First-principles data

r2SCAN+rVV10 predicts that Mg₂(OH)₃Cl [Pm] has a volume of 9.8 Å³/atom.